V2Ti (Cmmm) was studied in PBEsol, where its bulk modulus B equals 159 GPa.